Relaxed structures from a DFT study of these cases:
- a Ga vacancy with added 3 H near the interface of amorphous SiO2 on amorphous InGaZnO4
- a Ga vacancy near the interface of amorphous SiO2 on amorphous InGaZnO4

They can include metastable forms and reference structures, such as a clean host or a free molecule. Learned potentials proposed many of the starting structures, and made any amorphous part.

A periodic cell (Ga19H3In20O150Si35Zn20), relaxed in r2SCAN:
247
Lattice="11 0 0 0 11 0 0 0 26.3236" pbc="T T T"
Si 9.327 10.075 0.105
O 4.765 10.293 0.074
O 7.633 9.958 0.171
O 9.766 0.55 0.43
O 6.734 1.884 0.399
O 1.563 7.474 0.516
Zn 8.85 2.149 0.626
O 4.654 3.741 0.572
Zn 0.458 5.782 0.599
Ga 6.301 0.151 0.74
O 2.185 2.501 0.741
O 2.115 10.426 0.824
In 5.414 5.79 0.918
O 9.549 6.027 0.987
O 6.633 7.476 1.162
O 10.011 9.041 1.182
In 8.631 7.573 1.888
Ga 0.961 8.72 1.901
Zn 3.021 3.876 1.994
In 1.947 1.003 2.218
O 9.063 3.226 2.202
O 1.087 4.727 2.194
O 6.107 10.767 2.504
O 4.342 5.39 2.679
Zn 4.684 9.356 2.716
O 2.778 8.449 2.82
Ga 10.717 3.602 2.864
O 0.016 7.47 3.07
O 6.035 2.815 3.163
O 0.787 10.227 3.162
O 0.472 1.998 3.315
O 3.568 10.926 3.331
O 3.172 2.534 3.466
Zn 7.9 2.47 3.513
Zn 3.721 6.982 3.746
O 8.185 8.516 3.679
Ga 5.596 4.488 3.779
O 7.054 5.607 3.929
Zn 0.845 5.903 3.913
Zn 7.457 10.266 3.874
In 5.095 1.182 4.04
Ga 2.315 9.822 4.148
O 8.608 0.796 4.246
O 5.189 8.202 4.279
O 10.401 4.521 4.496
In 10.699 0.592 4.664
In 10.001 8.175 4.759
O 2.481 6.119 4.926
Zn 6.872 7.374 4.907
Ga 2.625 2.206 5.204
O 6.224 10.852 5.304
O 1.806 0.558 5.417
O 4.822 4.554 5.448
In 8.423 4.905 5.402
O 7.352 3.09 5.551
O 2.723 9.001 5.703
O 8.659 6.931 5.849
O 10.537 9.835 5.777
O 4.322 1.871 5.951
O 0.252 6.985 6.043
Zn 5.077 9.28 6.004
O 10.178 1.86 6.298
O 1.939 3.557 6.309
Zn 10.94 3.651 6.282
Ga 3.229 4.992 6.293
In 7.993 1.184 6.372
Ga 1.944 7.52 6.493
Ga 5.703 3.48 6.734
O 6.25 7.892 6.979
O 9.528 4.734 7.269
In 2.095 10.496 7.269
Ga 10.043 6.608 7.424
O 3.024 6.379 7.46
O 6.233 1.81 7.623
O 6.716 4.871 7.602
O 4.288 10.147 7.587
O 8.203 10.496 7.59
Ga 4.599 0.957 7.719
Zn 10.1 9.783 7.678
O 4.114 3.93 7.91
Ga 7.544 8.795 7.924
O 1.543 8.629 8.108
O 2.839 1.292 8.292
Zn 10.476 1.667 8.307
O 9.241 8.066 8.284
Zn 5.661 6.557 8.444
O 0.398 10.997 8.433
O 8.607 2.183 8.464
Ga 2.513 3.087 8.464
Ga 8.021 3.969 8.581
O 0.672 3.238 8.797
O 0.348 6.18 8.761
Ga 6.959 1.398 9.423
In 2.221 7.075 9.397
O 4.322 7.668 9.472
O 6.876 9.013 9.647
O 5.143 0.689 9.693
Ga 10.892 4.668 9.652
H 8.879 5.905 9.776
In 4.804 9.605 9.803
O 6.767 3.223 9.908
Zn 4.994 4.11 9.893
O 9.009 4.951 9.894
Zn 0.946 9.773 10.02
O 3.263 3.152 10.279
O 5.947 5.779 10.375
O 3.123 5.796 10.741
O 2.863 10.187 10.721
O 10.29 10.454 10.772
In 3.163 1.196 10.913
In 8.395 9.635 10.914
O 7.719 0.703 10.965
O 1.324 8.147 11.124
Ga 4.641 6.714 11.289
O 9.716 2.65 11.395
O 0.487 5.011 11.353
H 8.469 6.759 11.37
Zn 2.329 4.278 11.565
O 9.071 7.476 11.609
Ga 10.519 1.012 11.753
In 7.688 2.773 11.827
H 6.902 5.171 11.793
O 1.244 1.691 11.878
O 4.724 8.499 12.03
O 5.647 2.514 12.327
In 0.182 6.941 12.381
Zn 10.532 3.913 12.639
O 7.347 4.761 12.575
In 2.665 9.009 12.723
O 7.545 9.455 12.819
O 3.548 1.102 13.012
O 4.465 5.724 13.105
O 9.877 0.125 13.325
Zn 7.853 0.271 13.52
Si 5.051 1.526 13.499
O 2.343 4.202 13.502
O 2.113 6.934 13.464
Ga 5.727 9.187 13.513
O 5.883 0.13 13.61
O 10.136 5.579 13.64
Zn 8.499 7.922 13.595
O 10.385 8.464 13.668
O 1.325 10.282 13.729
In 1.831 1.999 13.946
Si 3.02 5.655 13.923
O 8.15 2.159 13.963
In 5.788 4.233 13.968
O 10.793 2.704 14.126
Si 10.785 9.975 14.092
O 6.606 7.756 14.403
O 4.036 9.232 14.497
O 5.013 2.493 14.773
Si 9.393 2.58 14.949
Si 9.703 5.491 15.198
O 9.021 4.063 15.503
O 3.362 5.668 15.509
O 8.613 6.691 15.453
O 6.327 5.306 15.571
Si 6.951 6.748 15.639
O 10.31 10.109 15.649
O 2.064 2.035 15.925
O 10.996 5.68 16.133
Si 4.005 9.705 16.067
O 9.613 1.592 16.202
O 5.335 10.599 16.269
O 2.693 10.538 16.482
O 7.846 10.75 16.509
Si 9.439 0.042 16.634
Si 3.542 5.127 17.028
Si 2.428 1.032 17.102
O 4.373 3.764 17.052
O 6.586 7.432 17.053
O 4.151 8.471 17.089
Si 6.458 0.191 17.245
O 6.276 1.796 17.373
O 2.047 4.925 17.643
Si 0.537 5.501 17.636
Si 4.93 2.539 17.919
Si 5.192 7.521 17.879
O 3.748 1.438 17.974
O 4.389 6.13 17.986
O 9.91 10.779 18.149
O 1.23 0.988 18.187
O 0.537 6.989 18.285
O 10.544 4.544 18.493
O 6.381 10.565 18.74
Si 10.897 0.721 19.026
O 10.036 2.066 19.303
O 5.667 8.098 19.327
O 5.327 3.09 19.4
O 2.568 8.102 19.617
Si 1.121 7.375 19.726
Si 10.315 3.576 19.768
Si 5.809 9.62 19.91
O 0.282 0.023 20.423
O 3.107 4.013 20.43
O 4.29 9.974 20.369
O 0.125 8.391 20.496
O 1.311 6.025 20.584
O 0.64 3.509 20.68
Si 4.69 3.849 20.657
O 9.101 4.122 20.719
O 5.254 5.36 20.857
Si 3.295 8.816 20.887
Si 1.759 4.569 21.094
Si 0.574 9.723 21.318
O 6.689 9.768 21.252
O 2.134 9.554 21.736
O 4.03 7.649 21.758
O 4.958 3.008 22.013
Si 5.005 6.397 22.072
Si 8.817 3.952 22.302
O 6.473 6.945 22.427
O 7.535 3.011 22.546
O 1.917 4.695 22.692
O 10.774 9.848 22.693
Si 6.708 10.349 22.784
O 6.039 0.821 22.87
O 8.888 8.025 22.857
Si 6.092 2.419 22.994
O 10.156 3.407 23.022
O 8.528 5.391 23.062
O 8.284 10.585 23.127
Si 7.839 6.871 23.241
O 4.372 5.545 23.329
Si 9.407 9.47 23.417
O 6.034 9.348 23.837
Si 2.919 5.047 23.894
O 5.763 2.876 24.517
Si 10.578 3.421 24.594
O 2.36 6.343 24.71
O 0.749 2.336 24.838
O 2.972 3.692 24.797
O 7.564 6.922 24.849
O 9.708 9.415 24.996
O 3.005 0.914 25.14
O 2.845 9.08 25.083
O 10.916 4.914 25.182
O 9.145 3.154 25.346
Si 2.26 2.361 25.445
In 8.713 5.255 25.627
In 6.172 8.454 25.645
Si 2.759 7.563 25.702
Si 3.165 10.466 25.908
Si 5.953 3.2 26.09
O 4.311 7.26 26.176
O 6.886 4.539 26.308

A periodic cell (Ga19H3In20O150Si35Zn20, charge +2), relaxed in r2SCAN:
247
Lattice="11 0 0 0 11 0 0 0 26.3236" pbc="T T T"
O 6.899 4.519 0.005
Si 9.324 10.071 0.114
O 7.632 9.948 0.18
O 4.717 10.25 0.195
O 6.724 1.872 0.399
O 9.758 0.535 0.517
O 1.563 7.444 0.523
Zn 8.831 2.139 0.619
O 4.654 3.736 0.577
Zn 0.466 5.758 0.577
Ga 6.298 0.139 0.738
O 2.166 2.483 0.736
O 2.046 10.383 0.819
In 5.43 5.781 0.911
O 9.555 5.982 1.007
O 6.649 7.468 1.184
O 10.012 9.018 1.179
In 8.649 7.55 1.894
Ga 0.949 8.727 1.865
Zn 3.044 3.853 1.955
In 1.906 0.992 2.194
O 9.079 3.167 2.23
O 1.097 4.708 2.199
O 6.121 10.797 2.518
Zn 4.644 9.384 2.593
O 4.355 5.395 2.682
O 2.743 8.448 2.811
Ga 10.725 3.594 2.873
O 0.011 7.466 3.078
O 6.07 2.836 3.18
O 0.767 10.241 3.156
O 3.544 10.93 3.291
O 0.518 2.023 3.402
Zn 7.912 2.43 3.541
O 3.209 2.54 3.454
Zn 3.726 6.996 3.701
O 8.211 8.501 3.718
Ga 5.594 4.499 3.781
Zn 0.869 5.894 3.865
Zn 7.432 10.246 3.885
In 5.069 1.2 3.989
O 7.054 5.629 3.969
Ga 2.305 9.818 4.125
O 5.183 8.248 4.193
O 8.612 0.759 4.297
O 10.382 4.523 4.5
In 10.706 0.549 4.665
In 10.026 8.13 4.788
O 2.486 6.138 4.929
Zn 6.854 7.406 4.854
Ga 2.608 2.207 5.167
O 6.195 10.883 5.296
O 1.828 0.549 5.416
In 8.407 4.915 5.407
O 4.82 4.555 5.454
O 7.347 3.077 5.594
O 2.788 9.007 5.682
O 10.774 9.75 5.763
O 4.315 1.886 5.944
Zn 5.021 9.324 5.909
O 8.698 6.951 5.974
O 0.297 6.951 6.091
Zn 10.907 3.577 6.237
O 1.904 3.547 6.285
Ga 3.204 4.951 6.263
In 7.963 1.162 6.41
O 10.174 1.771 6.354
Ga 2.009 7.51 6.447
Ga 5.688 3.443 6.72
O 6.203 7.895 6.858
O 9.501 4.646 7.241
In 2.095 10.472 7.24
O 8.315 10.252 7.273
O 3.222 6.421 7.406
Ga 10.097 6.453 7.422
O 6.61 4.859 7.647
Zn 10.157 9.818 7.578
O 4.308 10.128 7.592
Ga 4.558 0.949 7.681
O 6.193 1.769 7.66
O 4.041 3.916 7.912
Ga 7.478 8.739 7.863
Zn 5.308 6.539 8.033
O 1.586 8.591 8.096
O 2.815 1.258 8.284
Zn 10.437 1.672 8.37
O 9.189 7.878 8.448
O 8.527 2.101 8.483
Ga 2.452 3.048 8.486
O 0.397 10.971 8.454
Ga 8.002 4.003 8.629
O 0.393 6.074 8.758
O 0.634 3.196 8.858
In 2.237 7.017 9.376
H 9.207 7.621 9.404
Ga 6.855 1.435 9.498
O 4.404 7.603 9.485
O 6.913 9.232 9.54
Ga 10.752 4.62 9.716
O 5.101 0.676 9.766
Zn 4.915 4.147 9.834
In 4.798 9.58 9.782
O 6.674 3.244 9.94
O 8.968 4.78 9.951
Zn 0.989 9.764 10.014
O 3.236 3.11 10.286
O 5.975 5.763 10.535
O 3.244 5.703 10.635
O 2.864 10.157 10.725
O 10.369 10.555 10.739
In 3.197 1.164 10.934
In 8.456 9.72 10.871
O 7.745 0.787 11.022
H 6.754 5.52 11.069
O 1.351 8.115 11.061
O 0.5 5.051 11.374
Ga 4.634 6.725 11.361
O 9.138 7.712 11.405
O 9.833 2.653 11.492
Zn 2.318 4.283 11.527
Ga 10.62 1.025 11.843
In 7.806 2.933 11.761
O 1.329 1.69 11.964
O 4.718 8.506 12.045
In 0.048 7.001 12.272
O 5.788 2.583 12.431
Zn 10.686 3.937 12.724
O 7.414 4.811 12.675
In 2.651 8.965 12.739
O 7.472 9.552 12.73
O 3.635 1.11 13.015
H 8.239 5.189 13.032
O 4.437 5.738 13.11
O 9.842 0.037 13.282
Zn 8.428 7.92 13.26
Zn 7.867 0.335 13.434
O 2.068 6.925 13.41
Si 5.113 1.565 13.533
O 2.309 4.219 13.474
Ga 5.718 9.207 13.543
O 9.967 5.599 13.615
O 5.939 0.168 13.71
O 10.296 8.391 13.728
O 1.269 10.193 13.696
Si 2.98 5.671 13.923
In 1.939 2.062 13.992
O 8.211 2.153 13.954
In 5.798 4.289 14.01
Si 10.74 9.899 14.116
O 10.84 2.683 14.162
O 6.737 7.75 14.289
O 4.06 9.24 14.512
O 4.961 2.556 14.783
Si 9.427 2.574 14.981
Si 9.691 5.514 15.241
O 9.029 4.058 15.503
O 3.341 5.663 15.496
O 6.311 5.403 15.575
O 8.635 6.685 15.614
Si 6.998 6.823 15.642
O 10.294 10.111 15.657
O 2.101 2.151 15.966
O 0.048 5.644 16.088
Si 3.991 9.75 16.086
O 9.632 1.582 16.223
O 5.342 10.599 16.302
O 2.69 10.64 16.402
O 7.846 10.757 16.558
Si 9.438 0.035 16.671
O 6.497 7.608 16.948
Si 3.55 5.145 17.029
Si 2.438 1.094 17.119
O 4.406 3.795 17.056
O 4.044 8.531 17.128
Si 6.46 0.206 17.285
O 6.276 1.816 17.363
O 2.064 4.934 17.649
Si 0.549 5.496 17.624
Si 4.948 2.571 17.939
O 4.408 6.17 17.946
Si 5.147 7.594 17.858
O 3.757 1.473 17.991
O 1.221 1.029 18.166
O 9.938 10.767 18.17
O 0.531 6.984 18.268
O 10.55 4.531 18.464
O 6.359 10.616 18.789
Si 10.909 0.735 19.039
O 10.03 2.068 19.306
O 5.664 8.132 19.302
O 5.344 3.115 19.414
O 2.557 8.08 19.631
Si 1.096 7.378 19.722
Si 10.322 3.581 19.76
Si 5.786 9.637 19.935
O 0.34 0.044 20.421
O 3.121 4.077 20.417
O 4.26 9.967 20.381
O 0.103 8.414 20.469
O 1.257 6.03 20.593
O 0.657 3.505 20.658
Si 4.697 3.876 20.668
O 9.115 4.137 20.714
O 5.294 5.372 20.877
Si 3.278 8.797 20.903
Si 1.755 4.583 21.088
Si 0.569 9.727 21.314
O 6.655 9.753 21.287
O 4.033 7.64 21.769
O 2.115 9.517 21.762
O 4.936 3.02 22.018
Si 5.014 6.399 22.093
Si 8.814 3.95 22.291
O 7.523 3.021 22.529
O 6.469 6.965 22.477
O 1.918 4.686 22.689
O 10.743 9.881 22.67
Si 6.676 10.355 22.81
O 6.019 0.832 22.87
O 8.896 8.028 22.884
Si 6.082 2.428 22.985
O 10.147 3.388 23.017
O 8.533 5.384 23.075
O 8.25 10.58 23.16
O 4.376 5.534 23.341
Si 7.853 6.867 23.255
Si 9.399 9.487 23.42
Si 2.926 5.016 23.891
O 5.982 9.389 23.89
O 5.767 2.885 24.515
Si 10.577 3.387 24.581
O 2.366 6.293 24.742
O 0.745 2.299 24.831
O 2.975 3.651 24.787
O 7.587 6.915 24.871
O 9.728 9.455 24.999
O 2.848 9.045 25.097
O 3.007 0.876 25.17
O 10.911 4.881 25.182
O 9.147 3.124 25.349
Si 2.255 2.329 25.434
In 8.722 5.235 25.619
In 6.189 8.426 25.647
Si 2.764 7.527 25.709
Si 3.139 10.426 25.931
Si 5.952 3.192 26.085
O 4.32 7.246 26.195

A periodic cell (Ga19H3In20O150Si35Zn20), relaxed in r2SCAN:
247
Lattice="11 0 0 0 11 0 0 0 26.3236" pbc="T T T"
O 6.911 4.495 0.006
Si 9.346 10.007 0.117
O 4.785 10.247 0.08
O 7.652 9.905 0.166
O 9.796 0.479 0.436
O 6.749 1.832 0.36
O 1.558 7.428 0.529
Zn 8.869 2.079 0.59
O 4.665 3.697 0.553
Zn 0.471 5.712 0.619
Ga 6.326 0.106 0.732
O 2.187 2.463 0.731
O 2.148 10.406 0.814
In 5.418 5.745 0.903
O 9.56 5.951 0.997
O 6.645 7.426 1.176
O 10.006 8.969 1.209
In 8.645 7.489 1.91
Ga 0.948 8.63 1.942
Zn 3.028 3.82 1.989
In 1.959 0.953 2.212
O 9.09 3.095 2.195
O 1.093 4.654 2.218
O 6.143 10.706 2.494
O 4.358 5.332 2.671
Zn 4.688 9.298 2.674
O 2.761 8.38 2.83
Ga 10.716 3.515 2.884
O 6.074 2.754 3.097
O 0.007 7.382 3.106
O 0.818 10.184 3.13
O 3.598 10.858 3.316
O 0.531 1.948 3.393
Zn 7.948 2.348 3.531
O 3.217 2.471 3.46
Ga 5.616 4.407 3.743
Zn 3.722 6.918 3.727
O 8.198 8.395 3.732
Zn 7.472 10.167 3.87
In 5.126 1.136 3.995
O 7.07 5.526 3.992
Zn 0.815 5.792 3.961
O 8.674 0.638 4.244
O 5.202 8.138 4.224
Ga 2.331 9.774 4.154
O 10.348 4.429 4.496
In 10.739 0.457 4.67
In 9.989 8.028 4.825
O 2.501 6.043 4.949
Zn 6.862 7.3 4.884
Ga 2.65 2.135 5.193
O 6.225 10.793 5.277
O 1.879 0.466 5.408
O 4.837 4.436 5.412
O 7.369 2.842 5.46
In 8.291 4.788 5.558
O 2.844 8.913 5.677
O 10.868 9.626 5.717
O 4.363 1.812 5.948
Zn 5.043 9.313 5.914
O 8.667 6.864 6.022
O 0.276 6.798 6.055
Zn 10.925 3.471 6.192
O 1.935 3.478 6.304
Ga 3.272 4.878 6.292
In 8.037 1.028 6.409
O 10.219 1.664 6.357
Ga 1.975 7.428 6.411
Ga 5.721 3.277 6.651
O 6.219 7.886 6.9
O 9.602 4.529 7.222
O 8.456 10.102 7.181
In 2.137 10.386 7.258
O 6.857 4.595 7.376
Ga 10.093 6.348 7.45
O 3.21 6.375 7.418
Zn 10.305 9.592 7.585
O 4.3 10.08 7.636
O 6.236 1.632 7.656
Ga 4.563 0.898 7.757
O 4.08 3.855 7.878
Ga 7.539 8.701 7.898
Zn 4.987 6.975 8.03
O 1.479 8.474 7.966
O 2.809 1.241 8.252
Zn 10.477 1.54 8.409
O 0.46 10.86 8.436
O 8.559 1.985 8.497
Ga 2.435 3.02 8.473
O 9.206 7.801 8.491
Ga 8.079 3.873 8.579
O 0.399 5.982 8.762
O 0.627 3.118 8.922
In 2.092 7.071 9.43
Ga 6.868 1.429 9.516
H 9.232 7.603 9.481
O 6.913 9.34 9.509
O 4.195 7.786 9.565
O 5.064 0.744 9.802
Zn 4.908 4.162 9.753
Ga 10.721 4.548 9.764
O 6.663 3.265 9.876
O 8.938 4.819 9.853
In 4.818 9.673 9.957
Zn 0.954 9.954 10.177
O 3.22 3.169 10.263
O 5.867 5.866 10.339
O 3.175 5.767 10.642
H 6.741 5.684 10.724
O 10.309 10.795 10.71
In 8.478 9.799 10.879
O 2.851 10.271 10.852
In 3.18 1.275 11.039
O 7.689 0.855 11.083
O 1.307 8.226 11.071
O 9.168 7.791 11.287
O 0.46 5.124 11.39
Ga 4.571 6.762 11.356
O 9.771 2.801 11.502
Zn 2.272 4.324 11.524
In 7.729 3.018 11.755
Ga 10.557 1.185 11.89
O 1.288 1.829 12.001
O 4.721 8.553 12.049
In 10.985 7.088 12.234
O 5.707 2.677 12.422
O 7.344 4.923 12.628
O 7.431 9.586 12.674
Zn 10.612 4.055 12.763
In 2.639 9.027 12.777
H 8.168 5.287 12.995
O 3.579 1.244 13.107
O 4.428 5.812 13.1
Zn 8.412 7.988 13.206
O 9.84 0.161 13.325
Zn 7.814 0.438 13.311
O 2.055 6.997 13.411
O 2.302 4.295 13.481
Ga 5.743 9.29 13.537
Si 5.092 1.661 13.574
O 9.888 5.715 13.64
O 5.884 0.245 13.681
O 10.264 8.488 13.691
O 1.259 10.254 13.713
O 8.165 2.273 13.932
Si 2.971 5.745 13.911
In 1.879 2.177 14.042
In 5.799 4.35 14.019
Si 10.718 9.989 14.101
O 10.798 2.789 14.193
O 6.74 7.83 14.316
O 4.061 9.284 14.518
O 5.014 2.624 14.847
Si 9.365 2.652 14.973
Si 9.644 5.591 15.267
O 8.996 4.134 15.543
O 3.335 5.725 15.49
O 6.289 5.485 15.583
O 8.616 6.755 15.714
Si 6.981 6.903 15.654
O 10.301 10.161 15.664
O 2.043 2.231 16.021
O 0.031 5.703 16.085
Si 3.982 9.812 16.077
O 9.568 1.638 16.209
O 5.338 10.646 16.312
O 2.69 10.717 16.388
O 7.843 10.767 16.592
Si 9.428 0.085 16.651
Si 3.546 5.198 17.016
O 6.462 7.682 16.965
Si 2.434 1.157 17.128
O 4.413 3.861 17.078
O 4.007 8.606 17.143
Si 6.46 0.244 17.289
O 6.296 1.855 17.371
O 2.058 4.966 17.635
Si 0.547 5.537 17.607
Si 4.963 2.615 17.921
Si 5.11 7.659 17.856
O 3.77 1.525 17.986
O 4.369 6.237 17.95
O 1.263 1.038 18.231
O 9.946 10.818 18.152
O 0.553 7.02 18.271
O 10.55 4.579 18.465
O 6.341 10.663 18.802
Si 10.915 0.757 19.042
O 10.042 2.1 19.302
O 5.625 8.177 19.313
O 5.372 3.144 19.404
O 2.576 8.136 19.64
Si 10.326 3.614 19.747
Si 1.13 7.402 19.719
Si 5.789 9.676 19.944
O 0.287 0.051 20.44
O 3.126 4.029 20.425
O 4.278 10.016 20.441
O 0.123 8.413 20.483
O 1.328 6.051 20.577
O 0.656 3.541 20.651
Si 4.709 3.875 20.662
O 9.12 4.157 20.712
O 5.254 5.391 20.868
Si 3.288 8.837 20.926
Si 1.775 4.592 21.08
Si 0.562 9.738 21.323
O 6.693 9.766 21.277
O 4.03 7.666 21.787
O 2.113 9.556 21.769
O 4.98 3.017 22.006
Si 5.002 6.411 22.094
Si 8.835 3.94 22.289
O 7.561 2.983 22.514
O 6.474 6.944 22.456
O 1.925 4.7 22.682
O 10.747 9.854 22.69
Si 6.698 10.334 22.814
O 6.042 0.814 22.881
O 8.895 7.997 22.865
Si 6.114 2.413 22.98
O 10.177 3.393 23.005
O 8.527 5.362 23.077
O 8.269 10.55 23.192
O 4.374 5.543 23.341
Si 7.846 6.847 23.256
Si 9.407 9.44 23.438
Si 2.922 5.028 23.895
O 6.003 9.337 23.858
O 5.796 2.889 24.499
Si 10.595 3.378 24.578
O 2.361 6.309 24.73
O 0.766 2.291 24.818
O 2.976 3.66 24.782
O 7.577 6.892 24.865
O 9.738 9.347 25.01
O 3.038 0.885 25.127
O 2.854 9.042 25.089
O 10.931 4.864 25.188
O 9.158 3.102 25.322
Si 2.275 2.324 25.433
In 8.729 5.206 25.621
Si 2.757 7.532 25.718
In 6.181 8.416 25.654
Si 3.188 10.436 25.901
Si 5.974 3.163 26.081
O 4.311 7.231 26.197

A periodic cell (Ga19H3In20O150Si35Zn20), relaxed in r2SCAN:
247
Lattice="11 0 0 0 11 0 0 0 26.3236" pbc="T T T"
O 6.879 4.56 0.005
Si 9.318 10.109 0.092
O 7.623 9.987 0.167
O 4.705 10.303 0.203
O 9.743 0.583 0.444
O 6.715 1.915 0.394
O 1.568 7.483 0.539
O 4.64 3.78 0.589
Zn 0.477 5.797 0.604
Ga 6.292 0.182 0.74
Zn 8.831 2.183 0.662
O 2.158 2.537 0.763
O 2.025 10.44 0.831
In 5.438 5.816 0.959
O 9.579 6.038 1.039
O 6.72 7.462 1.169
O 10.022 9.071 1.155
Ga 0.93 8.794 1.893
Zn 3.026 3.916 2.005
In 8.709 7.601 1.972
In 1.879 1.051 2.226
O 9.066 3.261 2.234
O 1.087 4.779 2.238
O 6.115 10.869 2.514
Zn 4.63 9.469 2.622
O 4.345 5.446 2.709
O 2.675 8.516 2.831
Ga 10.7 3.676 2.921
O 10.932 7.549 3.111
O 6.055 2.92 3.195
O 0.733 10.32 3.176
O 3.52 10.993 3.289
O 0.484 2.091 3.396
O 3.195 2.597 3.479
Zn 7.903 2.546 3.569
Zn 3.674 7.061 3.701
O 8.205 8.614 3.73
Ga 5.612 4.581 3.825
Zn 0.806 5.986 3.919
Zn 7.423 10.359 3.925
In 5.051 1.277 3.998
O 7.075 5.708 3.97
O 5.143 8.293 4.137
Ga 2.272 9.902 4.153
O 8.601 0.875 4.316
O 10.36 4.62 4.545
In 10.695 0.658 4.721
Zn 6.83 7.497 4.82
O 2.446 6.214 4.931
In 10.005 8.26 4.862
Ga 2.626 2.282 5.212
O 6.116 10.943 5.271
O 1.84 0.628 5.425
O 4.832 4.668 5.489
In 8.404 5.051 5.497
O 7.342 3.219 5.609
O 2.764 9.075 5.694
O 10.768 9.872 5.825
Zn 4.989 9.392 5.888
O 4.339 1.988 5.972
O 8.651 7.081 5.987
O 0.266 7.048 6.147
O 10.184 1.942 6.346
O 1.919 3.645 6.274
Zn 10.92 3.746 6.343
Ga 3.193 5.045 6.257
In 8.008 1.336 6.435
Ga 1.98 7.6 6.502
Ga 5.672 3.533 6.768
O 6.193 7.982 6.771
O 8.273 10.434 7.226
In 2.093 10.553 7.273
O 9.498 4.836 7.355
O 3.221 6.499 7.397
Ga 10.087 6.684 7.57
O 4.301 10.178 7.59
Ga 4.625 0.983 7.713
O 6.232 1.875 7.678
O 6.624 4.976 7.676
Ga 7.554 8.807 7.716
Zn 10.114 9.906 7.689
O 4.071 4.006 7.952
Zn 5.349 6.631 7.989
O 1.644 8.655 8.155
O 2.87 1.326 8.284
Zn 10.461 1.744 8.36
O 9.26 8.18 8.391
O 0.427 0.081 8.455
O 8.578 2.282 8.508
Ga 2.515 3.106 8.525
Ga 7.99 4.128 8.694
O 0.674 3.299 8.763
O 0.456 6.178 8.801
In 2.332 7.053 9.417
O 6.917 9.145 9.421
Ga 6.929 1.488 9.533
O 4.473 7.583 9.476
O 5.171 0.691 9.726
Ga 10.879 4.684 9.706
In 4.868 9.576 9.748
Zn 4.949 4.203 9.907
O 6.733 3.329 9.971
O 9.051 5.02 9.984
Zn 1.003 9.715 10.005
O 3.261 3.083 10.315
O 3.349 5.654 10.619
H 8.948 5.899 10.562
In 8.598 8.974 10.633
O 10.238 10.267 10.625
O 6.102 5.792 10.68
O 2.925 10.098 10.667
In 3.183 1.114 10.881
O 7.828 0.842 11.015
O 1.407 8.063 11.121
O 9.861 2.635 11.367
O 0.622 4.954 11.357
H 6.728 5.454 11.358
Ga 4.687 6.694 11.407
O 9.162 7.108 11.463
Ga 10.421 0.867 11.578
Zn 2.472 4.261 11.624
O 1.222 1.362 11.815
In 7.817 2.848 11.854
O 4.706 8.453 12.038
In 0.161 6.845 12.325
O 5.719 2.554 12.399
O 7.496 9.255 12.45
Zn 10.86 3.749 12.69
O 7.428 4.737 12.737
In 2.681 8.938 12.738
Zn 7.864 0.158 12.951
O 3.619 1.026 12.968
H 8.268 5.099 13.07
O 4.457 5.686 13.155
O 9.869 10.985 13.191
Zn 8.462 7.761 13.305
O 5.964 0.048 13.498
Si 5.122 1.457 13.488
O 2.292 4.223 13.515
O 2.107 6.925 13.466
Ga 5.791 9.139 13.455
O 10.104 5.415 13.613
O 10.336 8.346 13.597
O 1.282 10.185 13.786
In 1.722 1.436 13.908
O 8.206 2.008 13.86
Si 2.989 5.636 13.958
Si 10.695 9.854 14.04
O 10.852 2.504 14.134
In 5.756 4.136 14.055
O 6.75 7.773 14.389
O 4.083 9.201 14.479
O 5.086 2.338 14.822
Si 9.402 2.417 14.885
Si 9.727 5.341 15.197
O 9.038 3.906 15.453
O 3.336 5.678 15.541
O 8.661 6.54 15.486
O 6.288 5.34 15.552
Si 7.025 6.731 15.635
O 10.208 9.986 15.582
O 2.147 1.901 15.804
O 0.041 5.513 16.109
Si 4.046 9.656 16.058
O 9.59 1.464 16.17
O 5.34 10.595 16.259
O 2.712 10.447 16.496
O 7.829 10.64 16.645
Si 9.413 10.928 16.627
O 4.392 3.74 17.011
Si 3.565 5.11 17.041
Si 2.463 0.972 17.054
O 6.65 7.412 17.051
O 4.213 8.418 17.07
Si 6.441 0.164 17.282
O 6.297 1.776 17.396
Si 0.55 5.401 17.632
O 2.085 4.895 17.69
O 3.761 1.41 17.938
Si 4.935 2.518 17.898
Si 5.253 7.481 17.874
O 4.448 6.089 17.993
O 1.248 1.005 18.117
O 10 10.675 18.107
O 0.468 6.897 18.265
O 10.579 4.424 18.489
O 6.277 10.575 18.787
Si 10.949 0.655 18.976
O 10.057 1.967 19.311
O 5.69 8.069 19.331
O 5.279 3.08 19.387
O 2.494 7.998 19.607
Si 1.028 7.306 19.712
Si 10.341 3.476 19.778
Si 5.738 9.59 19.931
O 4.197 9.883 20.351
O 0.394 10.959 20.356
O 3.11 4.097 20.465
O 0.044 8.351 20.46
O 1.175 5.973 20.608
O 0.664 3.429 20.705
Si 4.686 3.843 20.66
O 9.115 4.029 20.708
O 5.336 5.316 20.883
Si 3.229 8.707 20.873
Si 1.723 4.553 21.123
Si 0.544 9.664 21.286
O 6.581 9.762 21.297
O 4 7.558 21.729
O 2.075 9.405 21.762
O 4.932 2.976 22.005
Si 5.015 6.354 22.08
Si 8.803 3.925 22.291
O 6.445 6.969 22.473
O 7.514 2.995 22.555
O 10.709 9.882 22.63
O 1.885 4.704 22.722
Si 6.642 10.347 22.822
O 5.989 0.823 22.934
O 8.873 8.031 22.855
Si 6.064 2.423 23.009
O 10.135 3.401 23.045
O 8.517 5.389 22.988
O 8.225 10.579 23.126
Si 7.845 6.856 23.227
O 4.371 5.502 23.33
Si 9.372 9.488 23.396
Si 2.914 5.04 23.908
O 5.98 9.365 23.904
O 5.737 2.922 24.522
Si 10.56 3.436 24.612
O 2.395 6.34 24.745
O 2.959 3.683 24.81
O 7.6 6.904 24.843
O 0.727 2.345 24.864
O 9.698 9.466 24.974
O 2.846 9.086 25.121
O 2.987 0.92 25.186
O 10.91 4.932 25.194
O 9.132 3.185 25.379
Si 2.237 2.37 25.468
In 8.719 5.279 25.69
Si 2.774 7.568 25.737
In 6.226 8.431 25.671
Si 3.128 10.471 25.957
Si 5.933 3.233 26.095
O 4.33 7.287 26.228
